When SiSn (P3m1, No. 156) is calculated with SCAN, the mean density of states in a window of roughly ±0.4 eV centred on EF is 0.088 states/eV per atom.
We ran PBEsol on MgNi4S6 (R-3, No. 148) (uniaxial strain ε = -1.5% along [0001]) and found that its mean density of states in a window of roughly ±0.4 eV centred on EF is 0.582 states/eV per atom, its strain-induced change in total energy is 1.158 meV/atom and its uniaxial stress (tension positive) is -1.643 GPa.
When S8Ti2VW (Cmm2, No. 35) (+2.4% (001) biaxial strain) is calculated with TPSS, the mean density of states in a window of roughly ±0.4 eV centred on EF is 0.611 states/eV per atom.
When BN2Sb (Cm, No. 8) (P = 12 GPa) is calculated with LDA, the mean density of states in a window of roughly ±0.4 eV centred on EF is 0.187 states/eV per atom.
We ran LDA on S8Sn2TiZr (P2/m, No. 10) and found that its mean density of states in a window of roughly ±0.4 eV centred on EF is 0.205 states/eV per atom.
We ran GFN1-xTB (tight binding) on Mo3NbS8 (P-6m2, No. 187) (remark: doubtful: it relaxed to a cell whose proportions differ from the given one's by over 8%) and found that its mean density of states in a window of roughly ±0.4 eV centred on EF is 0.227 states/eV per atom.
We ran vdW-DF-C09 on C3Hf4N5Zr4 (Cm, No. 8) and found that its mean density of states in a window of roughly ±0.4 eV centred on EF is 0.261 states/eV per atom.
When AlC4SiW6 (P-6m2, No. 187) (fixed Ti6AlSiC4 cell) is calculated with PBEsol, the mean density of states in a window of roughly ±0.4 eV centred on EF is 0.625 states/eV per atom.
We ran revPBE on AlGa5N3Sb3 (Pm, No. 6) (+2% (010) biaxial strain) (remark: doubtful) and found that its mean density of states in a window of roughly ±0.4 eV centred on EF is 0.145 states/eV per atom.
We ran PBEsol on IrRu (P4/mmm) (on the lattice of IrMn) and found that its mean density of states in a window of roughly ±0.4 eV centred on EF is 0.825 states/eV per atom.
When Al6CoCu4Ni (P2/m, No. 10) is calculated with LDA, the mean density of states in a window of roughly ±0.4 eV centred on EF is 0.312 states/eV per atom.
When NbO8TaTi2 (Pm, No. 6) (+2.4% (100) biaxial strain, out-of-plane dimension fixed) is calculated with PBEsol (remark: doubtful), the mean density of states in a window of roughly ±0.4 eV centred on EF is 0.514 states/eV per atom.
We ran LAK on HfZr2TiSi8 (Amm2) and found that its mean density of states in a window of roughly ±0.4 eV centred on EF is 0.246 states/eV per atom.
When Mo3Te8W (Pm, No. 6) (-2% (001) biaxial strain) is calculated with LDA, the mean density of states in a window of roughly ±0.4 eV centred on EF is 0.329 states/eV per atom.
We ran PBEsol on Co9NbTa2 (P4/mmm, No. 123) (P = 15 GPa) and found that its mean density of states in a window of roughly ±0.4 eV centred on EF is 0.968 states/eV per atom.
When AgCuSn2 (P3m1, No. 156) is calculated with PBE, the mean density of states in a window of roughly ±0.4 eV centred on EF is 0.357 states/eV per atom.